When neutral interstitial H (H_{i}) in Y-Ru-Ni-Ga compound Y2RuNiGa4 in Amm2 (32-atom cell) is calculated with optPBE-vdW, the average DOS within approximately ±0.4 eV of the Fermi level is 0.581 states/eV per atom.